First-principles data

With r²SCAN, we obtain for a thin (001)-oriented layer of FeNi (film thickness ~8 Å, {311}-oriented with respect to the parent cubic axes) a workfunction of 4.11 eV.

Calculations on monoclinic AlGaInP3 (Cm) with GGA-PBE yield a conduction-band effective mass of 0.12 mₑ.

Calculations on hexagonal MoTiN2 (P-6) with r²SCAN (remark: doubtful) yield an average DOS within approximately ±0.4 eV of the Fermi level of 0.201 states/eV per atom.

With HSE06@PBE, we obtain for a 2D sheet of rhombohedral CdPbTe2 (R3m) (layer number N = 1) a calculated E_g (direct) of 1.669 eV.

Calculations on monoclinic niobium diarsenide (NbAs2) (C2/m) with GGA-PBE yield an average DOS within approximately ±0.2 eV of the Fermi level of 0.097 states/eV per atom.

With GGA-PBE, we obtain for orthorhombic Al18Ta4WTi (Cmmm) a calculated energy band gap of 0.00 eV.

With rev-vdW-DF2, we obtain for cubic Na4HF3 (Pm-3m) an arithmetic mean of the Voigt and Reuss shear moduli of 29.52 GPa, an aggregate Young's modulus Y (VRH) of 70.77 GPa, an energy of mixing ΔE_mix (reference states: NaF and NaH, both in space group Fm-3m) of -0.732 meV per atom, a Poisson's ratio ν_H in the Hill approximation of 0.199, a longitudinal sound speed in the polycrystalline material of 5.649 km/s and a shear sound speed (polycrystalline) of 3.464 km/s.

Calculations on the point defect B(C) in rhombohedral Nb2CAl (R-3m) (sublattice concentration 1/7) with GGA-PBE yield an average DOS within approximately ±0.4 eV of the Fermi level of 0.520 states/eV per atom.

With GGA-PBE, we obtain for Fe4CoNi2 (R-3m) a magnetic moment of 1.97 μB per atom.

With r²SCAN, we obtain for a (001)-oriented surface of Pt2Mo-type Ni2V (Immm) (thickness t = 3.8 Å) a workfunction of 4.99 eV.

With GGA-PBEsol, we obtain for tetragonal SnZrHf2O8 (I-42m) a formation enthalpy of -3.12 eV/atom.

Calculations on the point defect Zn(Al) (site 4 of 4) in triclinic Al2InSb3 (P1) (sublattice concentration 1/8) with PW91 yield a calculated widest gap in the density of states around E_F of 0.656 eV and a calculated E_LUMO − E_HOMO of 0.000 eV.

Calculations on a (100)-oriented surface of tetragonal Pb2SSe (P4/nmm) (thickness t = 6.4 Å) with GGA-PBEsol yield an electron affinity χ of 3.99 eV.

Calculations on the point defect P(Ga) (q = 0) (next to 1 Ga and 3 P) in CuPt-ordered Ga2PAs (28-site supercell) with GGA-PBE yield an average outward relaxation of the first-neighbor shell around the defect of 0.033 Å and a greatest distance moved by any host atom of 0.143 Å.

Calculations on monoclinic SnZnNa2O4 (C2/m) with PBEsol+D3 (remark: doubtful: it includes the strain energy of another functional's geometry) yield a formation enthalpy of -1.82 eV/atom.

With PW91, we obtain for a (010)-oriented surface of orthorhombic NbTa (Cmme) (thickness t = 7.0 Å) (remark: doubtful: it includes the strain energy of another functional's geometry) a specific surface energy of 2.20 J/m².

With revPBE, we obtain for Zn2SO (P4/mmm) a bulk modulus B of 108 GPa.

With HSE, we obtain for rock-salt magnesia a calculated energy band gap of 6.54 eV. In experiments on it, the band gap is 7.7 eV (direct, optical).

Calculations on a (110)-oriented surface of tetragonal PdFe2Ru (P4/mmm) (thickness t = 8.4 Å) with MACE-MPA-0 (machine-learned potential) (remark: not the ground state) yield a specific surface energy of 1.72 J/m².

Calculations on tetragonal Fe2AsI (P4mm) with HSEsol yield a calculated energy band gap of 0.00 eV.

With GGA-PBE, we obtain for the point defect Ag(i) (q = 0) in monoclinic silver diphosphide (AgP2) (P2_1/c) (in the phosphorus-rich limit, using a cell of 24 atoms) an energy of formation of 2.28 eV.

Calculations on monoclinic Ni7CoNb3 (Cm) with MACE-MPA-0 (machine-learned potential) yield a formation enthalpy of -0.24 eV/atom.

With r²SCAN, we obtain for a (11-20)-oriented surface of trigonal Al2NP (P3m1) (thickness t = 6.9 Å) an avg. NN distance r_NN of 1.955 Å, a film thickness measured between the outermost atomic centers of 6.307 Å and a minimum atomic pair distance r_min of 1.800 Å.

Calculations on a thin (100)-oriented layer of ReVSi4 (approximately 8 Å in thickness, {001}-oriented with respect to the parent tetragonal axes) with r²SCAN yield a calculated energy band gap of 0.00 eV.

Calculations on InGaSe2 (P-3m1) (under -1.2% of biaxial strain in the (0001) plane) with B3LYP yield a calculated widest gap in the density of states around E_F of 1.836 eV and a calculated E_LUMO − E_HOMO of 1.836 eV.

Calculations on trigonal Al3CuTi (P3m1) with EAM (force field) (remark: without LO-TO splitting) yield a highest Γ-point phonon frequency of 282 cm⁻¹.

Calculations on a (100)-oriented surface of tetragonal Ga2InB2P5 (I-4m2) (thickness t = 7.2 Å) with GGA-PBEsol yield a specific surface energy of 0.82 J/m².

Calculations on a (001)-oriented surface of karrooite (magnesium dititanate) (thickness t = 9.9 Å) with SevenNet-l3i5+D3(BJ) (machine-learned potential) yield a specific surface energy of 1.40 J/m².

With MACE-MPA-0 (machine-learned potential), we obtain for a (10-10)-oriented surface of trigonal InAl5Sb6 (P31m) (thickness t = 13.1 Å) a specific surface energy of 0.45 J/m².

Calculations on a neutral Te vacancy (next to 3 Bi and 3 Sb) in a sheet of BiSbTe3 (35-atom cell, from the pure elements) with PET-OMat-S+D3(BJ) (machine-learned potential) yield an energy of formation of 2.01 eV.

Calculations on tetragonal YSi2TaO8 (I-4) with HSE06@PBE yield a calculated energy band gap of 5.40 eV.

With GGA-PBE, we obtain for hexagonal NbTaSc2N4 (P-6m2) a formation enthalpy of -1.66 eV/atom.